First-principles data

Q: What does HSE give for orthorhombic W2MoSi6 (C222)?
A: The calculated smallest direct gap is 1.016 eV.

Task: estimate the GGA-PBEsol result for ZrNb7N8 (Cmmm).
Answer: volume 10.6 Å³/atom

Task: estimate the GGA-PBE result for orthorhombic PtNiSi2 (Pmc21) (-1.5% equibiaxial strain in (001)).
Answer: density of states at the Fermi level 0.235 states/eV per atom, energy relative to the unstrained cell 5.795 meV/atom and mean in-plane stress, positive in tension -4.439 GPa

Q: What does mBJ give for GeHf2N4 (Pm) (remark: doubtful)?
A: The hole mass (harmonic mean over directions) is 2.198 m_e.

Task: estimate the GGA-PBEsol result for Heusler TmAu2In (Fm-3m).
Answer: net moment 0.35 μB/atom

Q: What does GGA-PBE give for Sc3GaC (Pm-3m)?
A: The shear modulus (Hill average) is 86.52 GPa, the Young's modulus (Hill average) is 202.3 GPa, the elastic constant C11 is 233.0 GPa, the elastic constant C12 is 36.43 GPa, the elastic constant C44 is 79.45 GPa and the Poisson's ratio (Hill average) is 0.169.

Q: What does GGA-PBE give for tetragonal Sr2SnTiO6 (P4/mmm)?
A: The density is 5.556 g/cm³, the mean distance to the nearest neighbour is 2.147 Å, the lattice constant a is 4.036 Å, the lattice constant c is 8.034 Å and the mean distance from the Sn site to its 6 nearest neighbours is 2.039 Å.

Task: estimate the PBE+D3(BJ) result for AlB3N4 (Imm2).
Answer: lattice constant a 2.640 Å, lattice constant b 12.68 Å, lattice constant c 4.709 Å, density 2.432 g/cm³ and mean distance to the nearest neighbour 1.500 Å

Q: What does r²SCAN give for rhombohedral Pb2ZrTiO6 (R3m) (under biaxial strain of +1% in the (0001) plane, other dimensions fixed)?
A: The hole mass (harmonic mean over directions) is 0.700 m_e, the energy relative to the unstrained cell is 2.876 meV/atom and the mean in-plane stress, positive in tension is 3.327 GPa.

Q: What does MACE-MPA-0 (machine-learned potential) give for tetragonal Cs2LaTa2O8 (P4/mmm) (+1.6% uniaxial strain parallel to [100])?
A: The volume is 18.2 Å³/atom.

Task: estimate the r²SCAN result for CoW2Ge3Si3 (I4mm).
Answer: density of states within about 0.2 eV of the Fermi level 0.183 states/eV per atom

Task: estimate the MACE-MPA-0 (machine-learned potential) result for Mg3CoF8 (Cmmm).
Answer: volume 11.6 Å³/atom